Relaxed structures from a DFT study of these cases:
- an O vacancy with added 2 H near the interface of SiO2 on Si(001) (model 3)
- an O vacancy near the interface of SiO2 on Si(001) (model 3)

They can include metastable forms and reference structures, such as a clean host or a free molecule. Learned potentials proposed many of the starting structures, and made any amorphous part.

A periodic cell (H8O68Si133, charge +2), relaxed in r2SCAN:
209
Lattice="10.8886 0 0 0 10.8886 0 0.5359 0.1607 30.0152" pbc="T T T"
O 8.324 2.689 0.247
O 2.807 8.18 0.151
Si 4.363 4.111 0.636
Si 1.655 7.09 0.611
Si 3.92 9.309 0.62
Si 1.259 1.284 0.711
Si 9.126 9.088 0.72
Si 7.235 1.565 0.773
Si 9.438 3.756 0.835
Si 7.438 7.363 0.758
Si 2.795 5.401 1.866
Si 5.563 8.191 1.939
Si 2.8 0.014 1.963
Si 5.649 2.762 2.048
Si 8.309 5.501 1.959
Si 0.071 8.192 1.96
Si 8.28 10.826 2.083
Si 10.919 2.599 2.195
Si 4.206 1.364 3.32
Si 1.471 4.069 3.334
Si 4.205 6.743 3.267
Si 1.436 9.543 3.346
Si 6.964 4.144 3.395
Si 9.697 6.77 3.371
Si 6.828 9.544 3.405
Si 9.611 1.234 3.518
Si 2.83 8.126 4.638
Si 2.837 2.711 4.693
Si 0.137 5.409 4.74
Si 5.532 5.437 4.727
Si 8.259 8.139 4.689
Si 8.267 2.703 4.755
Si 0.123 10.814 4.822
Si 5.51 10.902 4.76
Si 1.486 1.346 6.09
Si 6.896 1.355 6.115
Si 9.655 4.042 6.094
Si 4.187 4.051 6.09
Si 1.497 6.784 6.071
Si 6.901 6.794 6.077
Si 4.155 9.487 6.062
Si 9.611 9.458 6.118
Si 8.252 5.395 7.413
Si 10.991 8.101 7.448
Si 5.535 8.153 7.441
Si 2.817 10.849 7.438
Si 5.535 2.69 7.471
Si 11.005 2.681 7.462
Si 2.835 5.421 7.453
Si 8.262 10.854 7.462
Si 4.19 1.294 8.812
Si 9.633 1.322 8.828
Si 1.479 4.041 8.813
Si 6.908 4.049 8.816
Si 9.607 6.731 8.777
Si 4.199 6.78 8.825
Si 1.452 9.491 8.796
Si 6.891 9.5 8.829
Si 10.942 5.366 10.134
Si 8.249 8.084 10.14
Si 2.866 2.678 10.159
Si 8.246 2.673 10.187
Si 5.568 5.414 10.187
Si 2.82 8.152 10.166
Si 5.528 10.843 10.218
Si 10.993 10.833 10.177
Si 1.4 6.763 11.427
Si 1.523 1.303 11.498
Si 4.222 4.042 11.543
Si 9.605 4.025 11.55
Si 9.585 9.45 11.482
Si 6.867 1.345 11.584
Si 6.929 6.744 11.586
Si 4.19 9.459 11.602
Si 2.747 5.402 12.745
Si 11.002 2.62 12.808
Si 10.937 8.077 12.82
Si 8.18 10.743 12.846
Si 2.871 10.889 12.943
Si 5.567 2.749 13.028
Si 8.287 5.396 12.981
Si 5.552 8.058 12.977
Si 9.673 1.144 14.052
Si 1.455 4.024 14.119
Si 1.439 9.429 14.101
Si 4.048 6.679 14.211
Si 9.643 6.78 14.31
Si 4.231 1.366 14.392
Si 6.872 9.449 14.363
Si 7.055 4.011 14.469
Si 11.001 10.729 15.444
Si 8.528 2.531 15.486
Si 11.067 5.381 15.548
Si 2.812 8.191 15.476
Si 3.049 3.043 15.555
Si 8.284 8.104 15.713
Si 5.588 10.895 15.788
Si 4.249 5.034 15.907
O 1.161 0.902 16.157
Si 6.379 4.891 16.657
Si 10.15 3.631 16.767
Si 1.706 6.653 16.799
Si 7.458 1.048 16.926
Si 4.077 9.495 16.933
Si 9.532 9.649 16.924
O 2.432 2.83 17.132
Si 0.952 2.094 17.237
O 3.083 5.607 17.216
Si 7.161 6.982 17.488
O 8.487 10.809 17.503
H 2.861 4.853 17.799
H 3.157 10.324 17.766
H 9.638 4.01 18.099
O 10.16 8.905 18.238
O 1.242 7.125 18.275
Si 5.497 8.4 18.406
O 7.377 2.024 18.464
O 0.509 1.352 18.605
Si 6.727 3.653 18.664
H 8.069 1.728 19.136
Si 10.841 7.693 19.077
O 6.085 9.775 19.135
O 9.841 6.432 19.272
O 7.872 4.505 19.441
Si 8.255 6.123 19.448
O 5.445 3.4 19.597
O 4.845 7.485 19.597
Si 10.934 1.385 20.154
O 4.771 0.957 20.321
O 9.281 1.238 20.331
O 0.459 8.299 20.473
Si 5.661 10.51 20.533
O 0.517 2.8 20.73
O 3.135 3.001 20.727
Si 4.667 2.523 20.755
O 7.844 6.637 20.923
O 0.69 10.974 20.869
O 7.035 0.116 21.213
Si 4.586 7.812 21.177
O 1.632 5.094 21.352
O 4.845 9.408 21.396
Si 10.983 9.562 21.419
O 9.359 9.715 21.391
Si 8.6 0.249 21.501
Si 1.776 3.47 21.506
O 3.068 7.393 21.5
O 5.573 6.95 22.106
O 5.361 2.759 22.187
Si 2.351 6.192 22.314
Si 7.052 6.338 22.318
O 7.009 4.744 22.609
O 0.666 9.308 22.885
O 8.832 0.859 22.958
O 1.688 2.892 22.995
O 3.486 5.34 23.078
Si 6.204 3.536 23.347
O 1.34 6.814 23.387
O 7.727 7.115 23.544
H 2.046 3.337 23.773
Si 0.68 8.149 24.017
O 7.158 2.478 24.095
Si 8.094 1.186 24.372
O 10.082 7.754 24.422
O 5.252 4.169 24.489
Si 3.933 5.09 24.609
Si 8.632 7.276 24.877
O 7.218 10.785 24.853
O 2.708 4.239 25.253
O 4.183 6.503 25.33
O 1.48 8.695 25.278
O 9.27 1.536 25.412
O 8.701 5.832 25.611
O 5.501 8.803 25.68
O 8.043 8.439 25.834
Si 6.908 9.592 25.931
H 2.94 10.634 25.994
O 0.741 2.69 26.087
Si 4.623 7.637 26.412
Si 2.236 9.449 26.494
Si 10.144 2.226 26.583
Si 2.002 3.581 26.562
O 9.373 3.593 27.008
O 3.32 8.356 27.049
Si 8.964 5.163 27.066
O 3.093 2.643 27.287
O 5.253 4.187 27.397
O 6.891 10.264 27.399
O 1.586 4.788 27.539
O 5.488 6.853 27.54
O 1.153 9.913 27.605
O 10.338 1.11 27.748
O 5.332 1.477 27.743
O 10.155 6.023 27.772
O 7.602 5.277 27.913
Si 4.528 2.852 27.995
Si 6.019 5.438 28.126
Si 6.109 0.266 28.495
Si 11.015 10.745 28.545
Si 0.58 5.505 28.576
O 9.907 9.722 29.159
O 1.397 6.697 29.294
H 7.678 7.288 29.343
O 5.074 10.197 29.298
O 7.179 0.944 29.487
O 4.363 3.141 29.581
O 10.948 4.407 29.635
O 5.719 5.365 29.723
H 2.344 2.39 29.753
O 0.885 0.387 29.865

A periodic cell (H8O68Si133, charge +2), relaxed in r2SCAN:
209
Lattice="10.8886 0 0 0 10.8886 0 0.5359 0.1607 30.0152" pbc="T T T"
O 8.323 2.683 0.246
O 2.805 8.173 0.151
Si 4.359 4.104 0.637
Si 1.653 7.083 0.61
Si 3.918 9.303 0.622
Si 1.256 1.276 0.709
Si 9.124 9.081 0.72
Si 7.233 1.56 0.772
Si 9.437 3.751 0.834
Si 7.436 7.357 0.758
Si 2.794 5.396 1.867
Si 5.562 8.186 1.939
Si 5.648 2.756 2.047
Si 8.309 5.495 1.957
Si 0.07 8.187 1.959
Si 2.798 10.897 1.963
Si 8.279 10.821 2.082
Si 10.919 2.594 2.193
Si 4.206 1.358 3.319
Si 1.47 4.063 3.333
Si 4.205 6.737 3.267
Si 1.435 9.538 3.346
Si 6.964 4.138 3.394
Si 9.697 6.765 3.37
Si 6.828 9.538 3.404
Si 9.611 1.229 3.517
Si 2.831 8.122 4.637
Si 2.838 2.706 4.692
Si 0.138 5.405 4.739
Si 5.534 5.432 4.726
Si 8.26 8.134 4.688
Si 8.269 2.699 4.753
Si 0.123 10.81 4.821
Si 5.511 10.898 4.759
Si 1.487 1.342 6.09
Si 6.898 1.35 6.113
Si 4.189 4.046 6.088
Si 9.656 4.038 6.094
Si 1.499 6.779 6.069
Si 6.903 6.789 6.076
Si 4.157 9.482 6.061
Si 9.613 9.453 6.116
Si 8.254 5.392 7.414
Si 5.538 8.149 7.44
Si 10.993 8.097 7.446
Si 2.82 10.845 7.438
Si 5.538 2.687 7.468
Si 11.008 2.679 7.462
Si 2.838 5.417 7.451
Si 8.265 10.849 7.46
Si 4.195 1.291 8.809
Si 9.636 1.318 8.826
Si 1.482 4.04 8.813
Si 6.91 4.046 8.814
Si 9.612 6.729 8.777
Si 4.203 6.774 8.823
Si 1.456 9.486 8.794
Si 6.895 9.495 8.828
Si 10.948 5.367 10.136
Si 8.253 8.08 10.141
Si 2.871 2.677 10.155
Si 8.25 2.671 10.183
Si 5.573 5.411 10.188
Si 2.825 8.146 10.163
Si 5.533 10.839 10.215
Si 10.996 10.828 10.173
Si 1.405 6.764 11.433
Si 1.53 1.298 11.49
Si 4.222 4.043 11.544
Si 9.607 4.025 11.546
Si 9.591 9.447 11.482
Si 6.874 1.341 11.58
Si 6.935 6.741 11.587
Si 4.202 9.448 11.595
Si 11.006 2.615 12.794
Si 2.762 5.414 12.754
Si 10.943 8.083 12.827
Si 8.184 10.739 12.846
Si 2.874 10.873 12.927
Si 5.579 2.753 13.022
Si 8.293 5.393 12.983
Si 5.552 8.047 12.98
Si 9.681 1.145 14.046
Si 1.432 4.037 14.105
Si 1.457 9.424 14.112
Si 4.064 6.678 14.233
Si 9.651 6.776 14.311
Si 4.26 1.326 14.364
Si 6.881 9.44 14.361
Si 7.051 4.016 14.473
Si 3.118 3.074 15.418
Si 11.02 10.739 15.435
Si 8.524 2.527 15.475
Si 2.799 8.17 15.495
Si 11.098 5.414 15.563
Si 8.297 8.103 15.716
Si 5.603 10.879 15.795
Si 4.185 5.086 16.007
O 1.17 0.954 16.148
Si 6.356 4.888 16.647
Si 10.114 3.681 16.749
Si 7.471 1.043 16.927
Si 1.801 6.577 16.864
Si 4.075 9.487 16.926
Si 9.554 9.647 16.923
Si 0.831 2.086 17.239
O 2.43 2.799 17.168
O 3.057 5.525 17.187
Si 7.159 6.976 17.482
O 8.507 10.809 17.501
H 2.575 3.639 17.657
H 3.17 10.336 17.759
H 9.619 4.021 18.097
O 10.189 8.901 18.229
O 1.267 7.106 18.301
Si 5.497 8.399 18.403
O 7.382 2.023 18.456
O 0.443 1.334 18.604
Si 6.727 3.657 18.654
H 8.056 1.723 19.142
Si 10.859 7.679 19.069
O 6.087 9.772 19.138
O 9.838 6.431 19.258
O 7.87 4.504 19.44
Si 8.253 6.124 19.444
O 5.448 3.387 19.587
O 4.85 7.481 19.593
Si 10.902 1.374 20.171
O 4.761 0.951 20.317
O 9.255 1.236 20.354
O 0.445 8.287 20.479
Si 5.648 10.502 20.534
Si 4.662 2.519 20.744
O 0.516 2.789 20.714
O 3.127 2.998 20.691
O 7.845 6.633 20.922
O 0.67 10.963 20.867
Si 4.578 7.803 21.169
O 7.013 10.997 21.232
O 1.616 5.08 21.362
O 4.825 9.401 21.391
Si 10.964 9.548 21.419
O 9.34 9.704 21.389
Si 8.578 0.234 21.517
Si 1.777 3.46 21.494
O 3.062 7.379 21.49
O 5.569 6.948 22.102
O 5.34 2.762 22.182
Si 2.343 6.184 22.31
Si 7.047 6.333 22.313
O 7 4.738 22.603
O 0.646 9.305 22.887
O 8.825 0.839 22.973
O 1.712 2.857 22.974
O 3.48 5.334 23.076
Si 6.192 3.533 23.341
O 1.336 6.813 23.383
O 7.722 7.105 23.543
H 2.046 3.309 23.759
Si 0.672 8.144 24.017
O 7.145 2.469 24.083
Si 8.079 1.18 24.38
O 10.078 7.742 24.428
O 5.245 4.163 24.488
Si 3.924 5.083 24.607
Si 8.624 7.268 24.877
O 7.201 10.782 24.86
O 2.698 4.227 25.246
O 4.171 6.493 25.333
O 1.474 8.693 25.275
O 9.252 1.536 25.421
O 8.693 5.826 25.614
O 5.491 8.795 25.682
O 8.034 8.433 25.831
Si 6.897 9.583 25.934
H 2.939 10.627 25.995
O 0.732 2.682 26.086
Si 4.613 7.627 26.413
Si 2.231 9.444 26.493
Si 10.135 2.222 26.588
Si 1.994 3.574 26.559
O 9.37 3.59 27.015
Si 8.959 5.16 27.07
O 3.31 8.347 27.05
O 3.086 2.639 27.287
O 5.25 4.18 27.397
O 6.883 10.253 27.402
O 1.579 4.784 27.532
O 5.48 6.846 27.541
O 1.146 9.91 27.603
O 5.325 1.47 27.743
O 10.331 1.105 27.75
O 10.15 6.021 27.775
O 7.597 5.273 27.916
Si 4.522 2.845 27.995
Si 6.013 5.431 28.127
Si 6.104 0.26 28.496
Si 11.01 10.739 28.545
Si 0.576 5.501 28.574
O 9.903 9.714 29.158
O 1.397 6.689 29.293
H 7.675 7.282 29.343
O 5.069 10.193 29.3
O 7.175 0.94 29.486
O 4.357 3.135 29.581
O 10.947 4.4 29.633
H 2.34 2.379 29.748
O 5.714 5.359 29.724
O 0.88 0.38 29.866

A periodic cell (H8O68Si133, charge +2), relaxed in r2SCAN:
209
Lattice="10.8886 0 0 0 10.8886 0 0.5359 0.1607 30.0152" pbc="T T T"
O 8.348 2.688 0.242
O 2.828 8.177 0.151
Si 4.388 4.104 0.634
Si 1.678 7.086 0.613
Si 3.938 9.306 0.627
Si 1.283 1.285 0.722
Si 9.145 9.087 0.718
Si 7.258 1.566 0.773
Si 9.466 3.754 0.828
Si 7.457 7.361 0.754
Si 2.818 5.395 1.864
Si 5.583 8.187 1.939
Si 2.82 0.011 1.97
Si 8.333 5.499 1.95
Si 0.09 8.19 1.956
Si 5.673 2.761 2.051
Si 8.299 10.824 2.082
Si 0.05 2.6 2.198
Si 4.226 1.363 3.321
Si 1.491 4.068 3.334
Si 4.224 6.738 3.266
Si 1.452 9.54 3.348
Si 6.988 4.144 3.394
Si 9.715 6.769 3.367
Si 6.846 9.541 3.403
Si 9.629 1.233 3.517
Si 2.847 8.121 4.636
Si 2.855 2.708 4.692
Si 0.153 5.408 4.738
Si 5.551 5.434 4.725
Si 8.276 8.136 4.687
Si 8.286 2.701 4.754
Si 0.139 10.812 4.821
Si 5.528 10.899 4.758
Si 1.501 1.345 6.09
Si 6.913 1.351 6.111
Si 4.204 4.048 6.087
Si 9.672 4.04 6.093
Si 1.513 6.781 6.068
Si 6.917 6.792 6.076
Si 4.17 9.483 6.059
Si 9.626 9.455 6.115
Si 2.849 5.417 7.449
Si 8.265 5.391 7.412
Si 5.549 8.149 7.439
Si 11.005 8.096 7.444
Si 2.831 10.845 7.435
Si 5.55 2.684 7.465
Si 11.019 2.68 7.462
Si 8.276 10.849 7.46
Si 4.205 1.291 8.806
Si 9.645 1.319 8.825
Si 1.491 4.041 8.814
Si 6.919 4.043 8.811
Si 9.621 6.729 8.774
Si 4.212 6.774 8.821
Si 1.466 9.486 8.79
Si 6.904 9.496 8.828
Si 10.953 5.368 10.136
Si 8.26 8.077 10.138
Si 2.879 2.675 10.152
Si 8.256 2.669 10.183
Si 5.578 5.405 10.182
Si 2.832 8.145 10.161
Si 5.538 10.84 10.215
Si 11.004 10.826 10.168
Si 1.408 6.768 11.432
Si 1.535 1.296 11.483
Si 4.225 4.041 11.542
Si 9.612 4.025 11.546
Si 9.596 9.446 11.476
Si 6.876 1.342 11.582
Si 6.94 6.731 11.578
Si 4.205 9.447 11.593
Si 2.758 5.409 12.75
Si 11.009 2.608 12.786
Si 10.946 8.087 12.828
Si 8.189 10.735 12.839
Si 2.873 10.872 12.925
Si 5.576 2.754 13.026
Si 8.291 5.388 12.985
Si 5.559 8.036 12.965
Si 9.681 1.148 14.036
Si 1.432 4.029 14.102
Si 1.45 9.434 14.119
Si 4.062 6.678 14.219
Si 9.656 6.77 14.307
Si 6.877 9.428 14.34
Si 4.262 1.314 14.361
Si 7.061 4.003 14.482
Si 3.114 3.061 15.419
Si 11.01 10.754 15.443
Si 8.507 2.488 15.481
Si 2.797 8.167 15.485
Si 11.085 5.394 15.564
Si 8.317 8.12 15.702
Si 5.629 10.871 15.768
Si 4.176 5.085 15.993
O 1.15 0.981 16.15
Si 6.348 4.909 16.651
Si 10.076 3.672 16.753
Si 1.791 6.572 16.842
Si 4.08 9.499 16.892
Si 9.533 9.685 16.938
Si 7.419 1.064 16.977
O 2.409 2.824 17.166
O 3.047 5.521 17.175
Si 0.815 2.095 17.264
Si 7.128 6.998 17.441
O 8.472 10.812 17.513
H 2.543 3.685 17.624
H 3.179 10.345 17.733
H 9.546 4.052 18.08
O 10.182 8.921 18.236
O 7.064 2.013 18.296
O 1.26 7.107 18.28
Si 5.473 8.416 18.394
O 0.472 1.328 18.627
Si 6.587 3.535 18.566
Si 10.876 7.707 19.057
O 6.096 9.758 19.142
O 9.829 6.46 19.249
Si 8.241 6.239 19.399
O 7.787 4.48 19.541
O 4.817 7.486 19.573
O 5.419 3.457 19.672
Si 10.932 1.351 20.199
O 4.812 0.947 20.334
O 9.327 1.213 20.445
H 7.707 4.265 20.501
O 0.477 8.278 20.473
Si 5.692 10.49 20.545
O 0.529 2.783 20.729
Si 4.664 2.5 20.781
O 3.126 2.95 20.758
O 7.843 6.64 20.908
O 0.753 10.944 20.867
Si 4.558 7.805 21.152
O 7.057 10.921 21.274
O 1.63 5.071 21.355
O 4.84 9.39 21.389
Si 11.032 9.543 21.43
O 9.408 9.681 21.442
Si 8.626 0.21 21.539
Si 1.772 3.45 21.522
O 3.05 7.381 21.504
O 5.546 6.908 22.058
O 5.345 2.721 22.226
Si 2.347 6.169 22.314
Si 7.02 6.318 22.288
O 7.034 4.682 22.435
O 0.755 9.281 22.884
O 8.84 0.803 23.012
O 1.66 2.89 23.017
O 3.49 5.314 23.068
Si 6.234 3.529 23.319
O 1.344 6.771 23.408
O 7.64 7.026 23.57
H 2.065 3.315 23.784
Si 0.66 8.111 24.001
O 7.205 2.505 24.081
O 10.016 7.749 24.253
Si 8.105 1.187 24.4
O 5.349 4.268 24.445
Si 3.968 5.101 24.594
Si 8.618 7.266 24.845
O 7.193 10.821 24.899
O 2.79 4.2 25.259
O 4.177 6.523 25.305
O 1.351 8.603 25.347
O 9.276 1.546 25.442
O 8.757 5.845 25.607
O 5.508 8.807 25.691
O 8.054 8.447 25.791
Si 6.914 9.594 25.943
H 2.863 10.572 25.862
O 0.764 2.699 26.081
Si 4.618 7.641 26.405
Si 2.191 9.418 26.469
Si 10.17 2.241 26.595
Si 2.034 3.577 26.562
O 9.404 3.611 27.017
O 3.308 8.36 27.025
Si 8.99 5.178 27.07
O 3.102 2.632 27.312
O 5.27 4.17 27.387
O 6.915 10.232 27.426
O 1.605 4.802 27.512
O 5.47 6.84 27.53
O 1.176 9.938 27.615
O 5.353 1.46 27.732
O 10.368 1.132 27.765
O 10.173 6.034 27.791
O 7.608 5.295 27.883
Si 4.55 2.835 27.997
Si 6.024 5.431 28.113
Si 6.13 0.258 28.502
Si 0.607 5.504 28.572
Si 11.034 10.759 28.557
O 9.924 9.731 29.157
O 1.428 6.689 29.292
H 7.692 7.286 29.339
O 5.088 10.2 29.307
O 7.196 0.95 29.486
O 4.401 3.123 29.583
O 10.982 4.394 29.624
O 5.737 5.356 29.711
H 2.37 2.387 29.763
O 0.901 0.391 29.882

A periodic cell (H8O68Si133, charge +2), relaxed in HSE06:
209
Lattice="10.8886 0 0 0 10.8886 0 0.5359 0.1607 30.0152" pbc="T T T"
O 2.829 8.189 0.168
O 8.326 2.706 0.271
Si 4.422 4.125 0.63
Si 1.676 7.099 0.617
Si 3.95 9.312 0.624
Si 1.292 1.295 0.724
Si 9.159 9.105 0.749
Si 7.258 1.562 0.783
Si 7.468 7.379 0.788
Si 9.439 3.774 0.851
Si 2.838 5.415 1.859
Si 2.828 0.021 1.967
Si 8.325 5.516 1.986
Si 0.1 8.203 1.977
Si 5.586 8.205 1.952
Si 5.677 2.77 2.058
Si 8.307 10.841 2.106
Si 0.049 2.615 2.191
Si 4.223 1.38 3.322
Si 1.495 4.087 3.322
Si 4.228 6.76 3.275
Si 6.979 4.158 3.409
Si 9.717 6.788 3.382
Si 1.46 9.562 3.354
Si 6.845 9.562 3.412
Si 9.633 1.262 3.53
Si 2.85 8.144 4.64
Si 2.849 2.726 4.687
Si 0.162 5.426 4.735
Si 5.551 5.456 4.734
Si 8.275 8.158 4.69
Si 5.525 0.035 4.759
Si 8.286 2.729 4.763
Si 0.145 10.838 4.824
Si 1.501 1.372 6.097
Si 6.904 1.381 6.106
Si 4.191 4.075 6.077
Si 9.674 4.072 6.096
Si 1.51 6.806 6.064
Si 6.923 6.814 6.082
Si 4.17 9.509 6.06
Si 9.622 9.485 6.108
Si 5.539 2.722 7.45
Si 2.837 5.439 7.44
Si 8.285 5.431 7.426
Si 11.002 8.128 7.431
Si 5.547 8.172 7.433
Si 2.831 10.868 7.439
Si 8.268 10.881 7.443
Si 11.015 2.711 7.462
Si 4.196 1.335 8.795
Si 9.632 1.35 8.808
Si 1.475 4.082 8.816
Si 6.91 4.081 8.788
Si 4.196 6.796 8.802
Si 9.642 6.781 8.795
Si 1.456 9.506 8.786
Si 6.902 9.527 8.806
Si 2.856 2.71 10.141
Si 8.263 8.138 10.134
Si 10.983 10.852 10.147
Si 8.239 2.705 10.152
Si 5.572 5.445 10.155
Si 10.979 5.426 10.172
Si 2.811 8.148 10.151
Si 5.539 10.878 10.177
Si 1.486 1.336 11.46
Si 6.882 1.359 11.547
Si 4.227 4.066 11.505
Si 9.56 4.096 11.508
Si 1.454 6.788 11.528
Si 6.914 6.801 11.536
Si 4.19 9.483 11.518
Si 9.598 9.497 11.496
Si 10.953 2.683 12.731
Si 2.884 5.436 12.839
Si 2.826 10.86 12.845
Si 5.566 2.757 12.944
Si 8.218 5.438 12.946
Si 5.551 8.137 12.905
Si 10.923 8.124 12.863
Si 8.207 10.817 12.858
Si 1.415 4.071 14.048
Si 9.606 1.334 14.089
Si 4.271 1.267 14.243
Si 1.449 9.467 14.154
Si 4.23 6.748 14.279
Si 9.575 6.808 14.3
Si 6.869 9.501 14.305
Si 6.896 4.101 14.407
Si 2.51 2.387 15.249
Si 10.98 10.879 15.418
Si 11.045 5.419 15.498
Si 2.825 8.161 15.505
Si 8.393 2.681 15.569
Si 8.214 8.157 15.71
Si 5.573 10.891 15.739
Si 5.471 5.415 15.837
O 1.275 1.29 15.995
Si 10.089 3.775 16.823
Si 1.647 6.642 16.815
O 2.592 2.975 16.929
Si 3.972 9.607 16.908
Si 7.261 1.204 16.975
Si 9.414 9.809 16.961
Si 0.949 2.312 17.332
Si 3.732 4.379 17.291
Si 6.775 7.002 17.279
O 8.357 10.96 17.415
O 2.68 5.569 17.506
H 3.013 10.535 17.576
O 0.931 7.364 18.058
H 9.764 4.181 18.197
O 6.82 2.055 18.286
O 9.962 9.152 18.341
Si 5.321 8.491 18.406
O 0.711 1.354 18.581
H 4.245 3.886 18.563
O 7.643 4.506 18.941
O 9.499 6.579 18.953
Si 10.579 7.786 18.98
Si 7.956 6.087 19.181
O 6.003 9.774 19.177
Si 7.038 3.111 19.512
O 4.71 7.512 19.567
Si 11.093 1.203 20.164
O 5.574 3.347 20.155
O 9.497 1.009 20.366
O 11.152 8.136 20.437
H 7.939 2.605 20.529
O 4.834 0.857 20.629
O 7.689 6.401 20.748
Si 5.726 10.403 20.658
O 0.885 10.742 20.737
O 0.632 2.607 20.788
O 3.185 2.851 21.025
Si 4.709 2.389 21.147
Si 4.548 7.717 21.182
O 7.173 10.788 21.228
O 1.636 4.96 21.431
Si 11.088 9.422 21.424
O 3.038 7.289 21.541
O 4.916 9.271 21.491
Si 8.71 0.186 21.56
Si 1.777 3.348 21.66
O 9.512 9.684 21.677
O 5.529 6.777 22.033
Si 7.012 6.178 22.216
Si 2.361 6.072 22.369
O 5.301 2.546 22.634
O 6.979 4.6 22.594
O 0.931 9.136 22.812
O 8.777 0.977 22.951
O 3.517 5.24 23.126
O 1.539 2.854 23.161
O 7.744 6.987 23.394
O 1.368 6.662 23.481
Si 6.241 3.503 23.551
H 1.959 3.283 23.913
Si 0.718 8.049 23.997
O 10.055 7.773 24.224
O 7.259 2.554 24.35
Si 8.152 1.207 24.429
O 5.354 4.295 24.639
Si 3.963 5.106 24.67
Si 8.636 7.242 24.727
O 7.261 10.803 24.875
O 2.77 4.228 25.333
O 4.134 6.561 25.323
O 1.381 8.589 25.337
O 9.389 1.461 25.427
O 8.779 5.837 25.526
O 8.023 8.397 25.683
O 5.505 8.825 25.704
Si 6.936 9.578 25.908
H 2.842 10.592 25.856
O 0.797 2.693 26.157
Si 4.611 7.662 26.418
Si 2.187 9.429 26.463
Si 10.189 2.226 26.601
Si 2.064 3.568 26.634
O 9.381 3.595 26.95
Si 9.006 5.176 26.99
O 3.315 8.399 27.046
O 3.153 2.616 27.338
O 5.32 4.155 27.422
O 6.95 10.22 27.398
O 5.457 6.834 27.531
O 1.656 4.763 27.624
O 1.148 9.944 27.592
O 10.215 6.004 27.705
O 10.355 1.147 27.804
O 5.396 1.452 27.764
O 7.638 5.344 27.825
Si 4.597 2.826 28.022
Si 6.059 5.441 28.103
Si 6.174 0.231 28.497
Si 0.599 5.513 28.582
Si 11.039 10.766 28.563
O 9.942 9.743 29.194
O 1.394 6.711 29.315
O 5.134 10.175 29.307
H 7.721 7.289 29.373
O 7.229 0.913 29.504
O 4.427 3.132 29.603
O 10.919 4.449 29.647
O 5.794 5.357 29.708
H 2.397 2.41 29.789
O 0.942 0.394 29.868
